With r2SCAN on r2SCAN+rVV10 geometries, we obtain for an m-HfO2 (-111) slab in vacuum (P21/c, 6 cation layers) (with 2 H2O taken up on each face, doped with 2 La for Hf and 1 O vacancy per 44 Å² cell, dopants in the second cation layer) (remark: the same calculation in r2SCAN+rVV10 missed its lab check) a La segregation energy with respect to the middle of the slab (negative values favour segregation) of -0.170 eV per La.